| Formula | System | Theory | Remark | Arrhenius activation energy for reaction from the adsorbed state (250 °C) [eV] | log10 of the rate constant from the adsorbed state in s⁻¹ at 250 °C | log10 of the backward rate constant (s⁻¹) at 250 °C | Base-10 logarithm of the per-site forward rate in s⁻¹ at 250 °C, assuming no reverse reaction |
|---|---|---|---|---|---|---|---|
| amorphous SiO$_2$ with 4.1 OH per 100 Å² of surface | reaction O-H* + Ru(tmm)(CO)3 → O-Ru(CO)3(tmm·H)* (Ru(tmm)(CO)3 = tricarbonyl(trimethylenemethane)ruthenium) at a full inhibitor layer of 2,2,6,6-tetramethyl-3,5-heptanedione (enol) (bound by Hthd + OH* → C11H19O2* + H2O; 1.4 per nm²), 1.45 nm² slab cell, gas phase at 10 Pa | transition-state theory on rev-vdW-DF2//r2SCAN+rVV10 | not checked against measurements; an unconfirmed saddle; one patch of a glass that a learned potential made; the reference layer relaxed to a lower form; the slab has a lower form; with estimated vibrations | 1.98 | -7.1 | 5.8 | -16.8 |